| Formula | Symmetry | Method | Average Y Bader charge [e] | Average Au Bader charge [e] | Average Ge Bader charge [e] |
|---|---|---|---|---|---|
| YAu2Ge2 | I4/mmm, No. 139 | r2SCAN | 1.77 | -0.73 | -0.16 |